{"compound": "monoclinic ZrO2", "space_group": "P21/c", "system": "(010) surface, 10.5 Å film", "method": "rigid-ion Morse (force field)", "surface energy γ [J/m2]": 3.87, "observed": "ZrO2 (monoclinic, P21/c): mean surface energy = 1.9 J/m² (surface enthalpy, derived from experimental data)"}